First-principles data

Q: What does DFT-LDA give for HfMoN2 (#187)?
A: The DOS near EF (about ±0.2 eV) is 0.614 states/eV per atom and the average vF is 2.904 10⁵ m/s.

Task: estimate the DFT-LDA result for wüstite (ferrous oxide) (-1% biaxial strain in the (001) plane) (remark: doubtful).
Answer: DOS near EF (about ±0.2 eV) 0.992 states/eV per atom and DOS spin polarization near EF -42.18 %